Calculated properties

Formula, Space group, Method, Remark, Magnetic moment per atom [Bohr magnetons per atom]
monoclinic V2Co2O7, "C2/m, monoclinic", r2SCAN+U, -, 0.00
hexagonal Hg2BaF6, "P-6, hexagonal", DFT-r2SCAN, -, 0.00
monoclinic GaNaSi2N4, "Pc, monoclinic", DFT-r2SCAN, -, 0.00
monoclinic TiMn3RbO8, "Cm, monoclinic", DFT-r2SCAN, -, 0.31
cubic SnMgLiK, "F-43m, cubic", DFT-r2SCAN, -, 0.00
W2Ni3Be, P63/mmc, DFT-PBE, -, 0.00
tetragonal Cu3AgCl4, "I-42m, tetragonal", HSEsol, -, 0.00
rhombohedral Ni3Sr2Se2, "R-3m, rhombohedral", DFT-r2SCAN, -, 0.00
monoclinic MoCl2, "C2/m, monoclinic", r2SCAN+D4, -, 0.00
gamma-SnCsBr3, -, DFT-r2SCAN, -, 0.00
B20 CrGe, "P2_13, cubic", DFT-PBE, -, 0.00
AgScTiSe4, Imma, r2SCAN+rVV10, -, 0.00
Ca2NpN2, P63/mmc, DFT-r2SCAN, the magnetic order is undecided, 0.72
cubic MoScTl2F6, "Fm-3m, cubic", r2SCAN+U, the magnetic order is undecided, 0.00
tetragonal CoCs2Cl6, "I4/mmm, tetragonal", r2SCAN+U+rVV10, the magnetic order is undecided, 0.00
orthorhombic BiAgSeI2, "Cmcm, orthorhombic", r2SCAN+rVV10, -, 0.00
cubic AuPt3, "Pm-3m, cubic", r2SCAN+rVV10, -, 0.00
rhombohedral Fe3KO5, "R32, rhombohedral", r2SCAN+U, -, 0.00
tetragonal Zn2Cd2Ba, "I4/mmm, tetragonal", DFT-r2SCAN, -, 0.00
CsBF4, F-43m, r2SCAN0, -, 0.00
monoclinic CoFe2MnB4, "Pm, monoclinic", DFT-PBE, -, 0.54
monoclinic PbCaBr4, "C2/m, monoclinic", r2SCAN+rVV10, -, 0.00
NiFeF6, R-3, DFT-r2SCAN, -, 0.00
tetragonal Al2Mn2La, "I4/mmm, tetragonal", DFT-r2SCAN, -, 0.00
triclinic AlNiNa2O4, "P-1, triclinic", r2SCAN+U, -, 0.00
trigonal BiLa2H3, "P-3m1, trigonal", r2SCANh, -, 0.00
tetragonal Co2MnTa, "P4/mmm, tetragonal", DFT-r2SCAN, -, 1.49
orthorhombic Rh2LuB2, "Fddd, orthorhombic", DFT-r2SCAN, -, 0.00
hexagonal Os3TlO9, "P6mm, hexagonal", DFT-r2SCAN, -, 0.00
CeNi4Cd, F-43m, DFT-r2SCAN, the magnetic order is undecided, 0.01
trigonal ordered K0.5Li0.5ZnP, "P-3m1, trigonal", DFT-PBE, -, 0.00
erlichmanite (OsS2), -, DFT-PBE, -, 0.00